DFT results

## GeV3O9 (010) (Cc)
r2SCAN+U results
adsorption energy of NH3 on a metal or metalloid ion: -2.17 eV

## Ce3BiTe2 (P-3m1)
r2SCAN+rVV10 results
formation energy: -1.51 eV/atom

## Co5Ga6 (001) (Immm)
RPBE results
remark: on (001), O next to Co and Ga, H to Co
energy of H2O's fragments side by side in RPBE: 0.29 eV

## CoAl31Bi16Sb16 (C2)
r2SCAN+rVV10 results
magnetic moment: 0.03 μB/atom

## CaCu5-type SrPt5 (21-31)
DFT (r2SCAN) results
surface energy: 1.65 J/m2

## Ti5Si4 (Pnma), dilute Co solute
DFT (PBEsol) results
heat of solution of Co on Ti's site: -0.17 eV
heat of solution of Co on Ti's site at saturation: 0.79 eV
change of volume by one atom of Co on Ti's site: -9.0 Å³

## Ni2Ga (P6_3/mmc)
DFT (r2SCAN) results
elongation of the equilibrium shape: 1
flatness of the equilibrium shape: 1.09
share of the equilibrium shape on its main form of face: 42 %
mean surface energy of the equilibrium shape: 1.85 J/m²
formation energy of a 5 nm particle: -0.136 eV per atom
sphericity of the equilibrium shape: 0.96

## trirutile CrTa2O6 (P4_2/mnm)
DFT (r2SCAN) results
density: 8.44 g/cm³
energy above competing phases: 16 meV/atom
cohesive energy: 6.90 eV/atom

## Cu2CdSiSe2S2 (C2)
r2SCAN+rVV10 results
electrons' distance to the next band at their edge: 0.90 eV
holes' least distance to the next band, among the states near their edge: 0.02 eV
hole mass in the lightest direction: 0.64 mₑ
hole mass in the heaviest direction: 1.89 mₑ
distance from the holes' edge to the other spin's: 0.00 eV
holes' distance to the next band at their edge: 0.02 eV

## Sr23PdSn4O32 (P2/m), NSP calculation
r2SCANh results
density: 5.04 g/cm³

## BaMg2Ga2N4 (100) (P4/m)
DFT (r2SCAN) results
surface energy: 1.26 J/m2

## Hf15NbO32 (P1)
DFT (r2SCAN) results
formation energy: -3.61 eV/atom